DFT results

Calculations on Li2CeHfSe4 (P2/m) with r²SCAN yield a cell volume per atom of 22.5 Å^3/atom.
With r²SCAN, we obtain for Sc4Co2NiIr (R-3m) a scandium 3d occupation number per atom of 2.0, a barycentre of the filled part of the Sc 3d band referenced to the Fermi energy of -2.10 eV, a cobalt 3d occupation number per atom of 7.9, a barycentre of the filled part of the Co 3d band referenced to the Fermi energy of -1.82 eV, a nickel 3d occupation number per atom of 8.8 and a barycentre of the filled part of the Ni 3d band referenced to the Fermi energy of -2.32 eV.